Calculated properties

| formula | space group | functional | incompressibility [GPa] |
|---|---|---|---|
| Ag2HgGeTeS3 | Cm | MACE-MPA-0 (machine-learned potential) | 38 |